Compound	Symmetry	Case	Theory	Remark	Result
HfCo3B2	P6/mmm	DFT-r2SCAN optimised crystal structure	HSE06	the lattice has imaginary phonons at 295 K in one or more functionals	G/A (ballistic) across (0001) 0.912 ×10¹⁵ S/m²; G/A (ballistic) across (10-10) 0.328 ×10¹⁵ S/m²; G/A (ballistic) across (11-20) 0.327 ×10¹⁵ S/m²; G/A (ballistic) across (10-11) 0.792 ×10¹⁵ S/m²
RuSb	Pnma	-	RPBE	not checked against measurements	G/A (ballistic) across (001) 0.554 ×10¹⁵ S/m²; G/A (ballistic) across (100) 0.528 ×10¹⁵ S/m²; G/A (ballistic) across (010) 0.697 ×10¹⁵ S/m²; G/A (ballistic) across (110) 0.680 ×10¹⁵ S/m²; G/A (ballistic) across (101) 0.511 ×10¹⁵ S/m²; G/A (ballistic) across (011) 0.701 ×10¹⁵ S/m²
CaPtCd	Pnma	r²SCAN geometry, b < a < c setting	r2SCAN+SOC	-	G/A (ballistic) across (111) 0.406 ×10¹⁵ S/m²
hexagonal close-packed Zn	-	-	RPBE	not checked against measurements	G/A (ballistic) across (0001) 0.772 ×10¹⁵ S/m²; G/A (ballistic) across (10-10) 0.722 ×10¹⁵ S/m²; G/A (ballistic) across (11-20) 0.776 ×10¹⁵ S/m²; G/A (ballistic) across (10-11) 0.765 ×10¹⁵ S/m²; orientation-averaged ballistic conductance per unit area 0.780 ×10¹⁵ S/m²
LaPd2Al3	P6/mmm	r2SCAN structure	r2SCAN	-	G/A (ballistic) across (0001) 0.462 ×10¹⁵ S/m²; G/A (ballistic) across (10-10) 0.650 ×10¹⁵ S/m²; G/A (ballistic) across (11-20) 0.663 ×10¹⁵ S/m²; G/A (ballistic) across (10-11) 0.622 ×10¹⁵ S/m²
BaPd	Cmcm	at the r2SCAN equilibrium geometry, lattice constants ordered a < c < b	r2SCAN+SOC	-	G/A (ballistic) across (111) 0.0785 ×10¹⁵ S/m²
Lu4Ru7Ge6	Im-3m	r2SCAN structure	r2SCAN+SOC	-	G/A (ballistic) across (001) 0.255 ×10¹⁵ S/m²; G/A (ballistic) across (110) 0.260 ×10¹⁵ S/m²; G/A (ballistic) across (111) 0.262 ×10¹⁵ S/m²
YAgSn	P63mc	r2SCAN structure	r2SCAN	-	G/A (ballistic) across (0001) 0.0627 ×10¹⁵ S/m²; G/A (ballistic) across (10-10) 0.100 ×10¹⁵ S/m²; G/A (ballistic) across (11-20) 0.103 ×10¹⁵ S/m²; G/A (ballistic) across (10-11) 0.0942 ×10¹⁵ S/m²
TlCu6S4	I4/mmm	DFT-r2SCAN optimised crystal structure	LAK	-	G/A (ballistic) across (001) 0.0900 ×10¹⁵ S/m²; G/A (ballistic) across (100) 0.265 ×10¹⁵ S/m²; G/A (ballistic) across (110) 0.234 ×10¹⁵ S/m²; G/A (ballistic) across (101) 0.262 ×10¹⁵ S/m²; G/A (ballistic) across (111) 0.233 ×10¹⁵ S/m²
YIrSi	Pnma	r²SCAN geometry, b < a < c setting	r2SCAN	-	G/A (ballistic) across (001) 0.234 ×10¹⁵ S/m²; G/A (ballistic) across (100) 0.218 ×10¹⁵ S/m²; G/A (ballistic) across (010) 0.303 ×10¹⁵ S/m²; G/A (ballistic) across (110) 0.288 ×10¹⁵ S/m²; G/A (ballistic) across (101) 0.229 ×10¹⁵ S/m²; G/A (ballistic) across (011) 0.310 ×10¹⁵ S/m²
HfOsP	P-62m	DFT-r2SCAN optimised crystal structure	r2SCAN	-	G/A (ballistic) across (0001) 0.714 ×10¹⁵ S/m²; G/A (ballistic) across (10-10) 0.296 ×10¹⁵ S/m²; G/A (ballistic) across (11-20) 0.294 ×10¹⁵ S/m²; G/A (ballistic) across (10-11) 0.617 ×10¹⁵ S/m²
YPt2In	P63/mmc	r2SCAN structure	r2SCAN	-	G/A (ballistic) across (0001) 0.447 ×10¹⁵ S/m²; G/A (ballistic) across (10-10) 0.596 ×10¹⁵ S/m²; G/A (ballistic) across (11-20) 0.585 ×10¹⁵ S/m²; G/A (ballistic) across (10-11) 0.585 ×10¹⁵ S/m²